In the lab, BN (cubic (c-BN), F-43m) shows a shear modulus of 405 GPa. In the lab, BN (α, P63/mmc) shows a Young's modulus of 84.83 GPa (ceramic, 298 K, hot-pressed, parallel to pressing direction). According to DFT-LDA, w-boron nitride has a Hill shear modulus of 402.6 GPa, an E<sub>Hill</sub> of 905.5 GPa, a second-order elastic constant C<sub>11</sub> of 985.3 GPa, a second-order elastic constant C<sub>12</sub> of 147.1 GPa and a second-order elastic constant C<sub>13</sub> of 65.47 GPa.

Measurements on NaI (Fm-3m) find a shear modulus of 8.5 GPa (polycrystal, 298 K), a Young's modulus of 22 GPa, a C11 of 30.35 GPa (NaCl type, single crystal, 298 K), a C12 of 9.12 GPa (single crystal, 300 K) and a C44 of 7.36 GPa (cubic, single crystal, 298 K). At the r2SCAN meta-GGA level, rock-salt sodium iodide shows a Hill shear modulus of 10.11 GPa, an E<sub>Hill</sub> of 25.36 GPa, a second-order elastic constant C<sub>11</sub> of 35.80 GPa, a second-order elastic constant C<sub>12</sub> of 7.83 GPa and a second-order elastic constant C<sub>44</sub> of 8.12 GPa.

According to DFT (PBEsol), ordered Ca<sub>0.5</sub>Sr<sub>0.5</sub>SnO<sub>3</sub> (space group No. 123) has a Hill shear modulus of 88.11 GPa, an E<sub>Hill</sub> of 223.2 GPa, a second-order elastic constant C<sub>11</sub> of 311.8 GPa, a second-order elastic constant C<sub>12</sub> of 84.11 GPa and a second-order elastic constant C<sub>13</sub> of 81.71 GPa.

According to PET-OMAD-S (machine-learned potential), Ta<sub>2</sub>WC<sub>3</sub> (space group No. 12) has a Hill shear modulus of 150.9 GPa and an E<sub>Hill</sub> of 392.3 GPa.

According to MACE-MPA-0 (machine-learned potential), Fe<sub>5</sub>Co<sub>4</sub>Mn (space group No. 123) has a Hill shear modulus of 96.70 GPa, an E<sub>Hill</sub> of 245.9 GPa, a second-order elastic constant C<sub>11</sub> of 256.3 GPa, a second-order elastic constant C<sub>12</sub> of 142.7 GPa, a second-order elastic constant C<sub>13</sub> of 142.0 GPa and a second-order elastic constant C<sub>33</sub> of 247.8 GPa.

According to PET-OMat-S (machine-learned potential), Ca<sub>3</sub>TaO<sub>4</sub> (space group No. 221) has a Hill shear modulus of 64.05 GPa, an E<sub>Hill</sub> of 163.4 GPa, a second-order elastic constant C<sub>11</sub> of 252.1 GPa, a second-order elastic constant C<sub>12</sub> of 55.95 GPa, a second-order elastic constant C<sub>44</sub> of 47.83 GPa and a highest Gamma-point phonon wavenumber of the calculated cell of 435.1 cm⁻¹.

At the PET-OMat-S (machine-learned potential) level, La3InB (space group Pm-3m) (on the lattice of La3InC) shows a Hill shear modulus of 19.71 GPa, an E<sub>Hill</sub> of 52.52 GPa, a second-order elastic constant C<sub>11</sub> of 77.30 GPa, a second-order elastic constant C<sub>12</sub> of 39.53 GPa, a second-order elastic constant C<sub>44</sub> of 20.28 GPa and a polycrystalline Poisson's ratio ν (Hill average) of 0.332.

According to DFT-LDA, Ga<sub>3</sub>P<sub>2</sub>As (space group No. 156) has a Hill shear modulus of 52.29 GPa, an E<sub>Hill</sub> of 130.1 GPa, a second-order elastic constant C<sub>11</sub> of 163.2 GPa, a second-order elastic constant C<sub>12</sub> of 50.08 GPa and a second-order elastic constant C<sub>13</sub> of 40.16 GPa.